DFT results

intermetallic NbRh (P2/m, #10), (001) surface plane, 11.3-Å-thick slab by PBEsol -> calculated band gap 0.00 eV; vs lab value: bulk NbRh (L1_0, P4/mmm): band gap = 0 eV (a metal, no gap)
Fr2N2Br (C2/m, #12) by optPBE-vdW -> calculated band gap 0.00 eV
intermetallic SrCa2Au3 (P4/mmm, #123), (101) surface plane, 6.9-Å-thick slab by HSE06 -> calculated band gap 0.00 eV
strontium gold nitride (Sr2AuN) (R-3m, #166), (11-20) surface plane, 7.6-Å-thick slab by rev-vdW-DF2 -> calculated band gap 0.23 eV
intermetallic LaPtGa2Al (Imm2, #44) by r2SCAN -> calculated band gap 0.00 eV
U2Ir2In (P4/mbm), (100) surface, 11.4 Å film by HSE06 -> calculated band gap 0.00 eV
intermetallic TaZn3 (P63/mmc, #194), (0001) surface plane, 15.5-Å-thick slab by r2SCAN -> calculated band gap 0.00 eV
intermetallic Ru5Ni3 (P3m1, #156) by HSE06 -> calculated band gap 0.00 eV
intermetallic PdGa (P213, #198) by HSE06 -> calculated band gap 0.00 eV
intermetallic BaGa2Al4 (Cmmm, #65), (100) surface plane, 9.0-Å-thick slab by HSE06 -> calculated band gap 0.00 eV
calcium yttrium sulfide (CaYS2) (P63/mmc, #194) by HSE06 -> calculated band gap 0.00 eV
ThCuPO (P4/nmm, #129), (100) surface plane, 3.9-Å-thick slab by PBEsol -> calculated band gap 0.00 eV
BaAu2Sn2 (P4/nmm), (100) surface, 9.5 Å film by LDA -> calculated band gap 0.00 eV
calcium zirconium phosphide (CaZrP2) (R3m, #160), (11-20) surface plane, 5.7-Å-thick slab by LDA (remark: doubtful: the gap is so narrow that the bands may be crossed or inverted) -> calculated band gap 0.09 eV
intermetallic Ni6Zn8Ga (R-3, #148) by HSE12s -> calculated band gap 0.00 eV
intermetallic Pt3Ag2 (P-3m1, #164) by r2SCAN+SOC -> calculated band gap 0.00 eV